Computed values

We ran DFT-LDA on a (0001) slab of alpha-quartz GeO2 (#154) (t_film = 5.6 Å) and found that its electron affinity is 6.18 eV.

We ran HSE06@PBE on a thin film exposing the (110) face of Cs2PtBr6 (film thickness ~8 Å, plane indexed on the ordered lattice) and found that its electron affinity is 4.48 eV.

We ran HSE06@PBE on a two-dimensional crystal of Pb4SSe2Te (remark: doubtful) and found that its electron affinity is 3.14 eV.

When a (010) slab of monoclinic Y2GaAlN4 (#8) (t_film = 7.0 Å) is calculated with HSE06@PBE, the electron affinity is 1.83 eV.

When a (010) slab of monoclinic BiSb3SeTe5 (#8) (t_film = 4.3 Å) is calculated with DFT (PBE), the electron affinity is 3.53 eV.

When a (11-20) slab of rhombohedral ordered HgS0.2Se0.8 (#160) (t_film = 8.6 Å) is calculated with r2SCAN meta-GGA, the electron affinity is 4.70 eV.

When a sheet of WMoS2Se2 (Cm) (1 layer) is calculated with r2SCAN+rVV10, the electron affinity is 4.07 eV.

We ran r2SCAN+rVV10 on the (110) surface of chalcopyrite BeSnAs2 (I-42d) (7.9 Å film) and found that its electron affinity is 4.52 eV.

When a (11-20) slab of trigonal Pb3SSe2 (#164) (t_film = 8.7 Å) is calculated with HSE06@PBE, the electron affinity is 3.36 eV.

When a (100) slab of orthorhombic ordered AlSe0.5S0.5 (#31) (t_film = 5.6 Å) is calculated with HSE06@PBE, the electron affinity is 4.13 eV.

We ran DFT (PBE) on the (110) surface of zinc-blende GaAs (F-43m) (8.1 Å film) and found that its electron affinity is 3.88 eV. In experiments on the (110) surface of GaAs (F-43m), the electron affinity is 4.07 eV (single crystal, (110) face, photoelectric threshold minus gap).

When a sheet of 1T-SnSe2 (P-3m1) (5 layers) is calculated with HSE06@PBE, the electron affinity is 5.13 eV. Measurements on SnSe2 (P-3m1) find an electron affinity of 5.18 eV (n-type).

When a (110) slab of cubic VNiSi (#216) (t_film = 7.8 Å) is calculated with DFT-LDA, the electron affinity is 5.03 eV.

We ran vdW-DF2 on a (11-20) slab of rhombohedral ZnGeCSe (#160) (t_film = 7.1 Å) and found that its electron affinity is 4.53 eV.

We ran r2SCAN meta-GGA on a (001) slab of orthorhombic Li2HOI (#62) (t_film = 9.9 Å) and found that its electron affinity is 1.65 eV.

We ran PBEsol+D3(BJ) on a sheet of CdCl2 (R-3m) (1 layer) and found that its electron affinity is 3.48 eV.